DFT results

When sulfur at the oxygen position (SO) in m-hafnium oxide (O site type: 3 × Hf at mean 2.08 Å, spin polarization 1 μB at q = +3 and 0 μB at q = +2) is calculated with DD-r²SCAN (remark: it has rearranged away from the named sites; one charge is never the lowest (negative U); the host also self-traps holes; from an extrapolated curve; such barriers missed their lab check, and real ones can be far lower), the classical barrier to hole trapping by the defect in charge state +2, from configuration-coordinate curves is 0.00 eV.